crystal  symmetry  case  theory  remark  result
Ba2Hf3O8 (barium hafnium oxide)  C2/m  (110) face, terminated by O over O and Ba, from the bulk band edges  DFT-HSE06  -  valence band maximum below the vacuum level 6.2 eV
6H-perovskite Ba3MgSb2O9  -  Sb monovacancy (VSb), in the growth that favours it most  r2SCAN with HSE06 band edges  -  ΔEf(q = -3) with the Fermi energy at the VBM 11.68 eV; ΔEf(q = -4) with the Fermi energy at the VBM 13.99 eV; ΔEf(q = -5) with the Fermi energy at the VBM 17.09 eV
Sr3NiInO6 (strontium nickel indium oxide)  C2/c  -  r2SCAN+U  -  mean atomic volume 14 Å³ per atom
Li2PdCl5 (lithium palladium chloride)  Cmcm  -  r2SCAN+rVV10  -  heat of formation -1.4 eV per atom
AgHg2AlTe4 (silver mercury aluminum telluride)  I-42m  Ag monovacancy (VAg), in the growth that favours it most  r2SCAN+rVV10 with HSE06 band edges  -  formation energy (EF = Eg/2) 0.16 eV
Ni3(O2)4  R-3  neutral O monovacancy (VO), site 6c at 0 0 0.09, O-rich  r2SCAN+U  -  defect formation energy 1.1 eV
Zr-Cr compound ZrCr2  Cmcm  (001) face, terminated by a half layer of Cr over Zr  DFT-r2SCAN  -  vacuum work function 3.1 eV
BiInTeS2  P21/m  In vacancy  DFT-HSE06  further charges may be stable  (3+/+) level relative to the valence band maximum 0.45 eV; (3+/+) level's depth below the conduction band minimum 1.16 eV; (+/-) level relative to the valence band maximum 0.84 eV; (+/-) level's depth below the conduction band minimum 0.77 eV; (-/3-) level relative to the valence band maximum 1.18 eV; (-/3-) level's depth below the conduction band minimum 0.43 eV